Computed values

* sapphire (Al2O3), Hf_Al-Mg_Al complex, charge +1, spin 1/2, about C1 symmetry, nucleus: O with 3 Al at 1.86 to 1.95 Å and 1 Mg at 2.10 Å, 2.71 Å from the atom with the most spin: HSE06 ¹⁷O A-tensor eigenvalue of smallest magnitude 1.10 MHz, principal component of A(¹⁷O) with the second-largest magnitude 1.15 MHz, oxygen-17 hyperfine interaction tensor eigenvalue farthest from zero -10.9 MHz, A_iso^core(¹⁷O) 3.08 MHz